DFT results

intermetallic MnPd₃Au₂ in Cmmm by r2SCAN -> Fermi-level density of states g(EF) in the presence of SOC 0.26 per eV per atom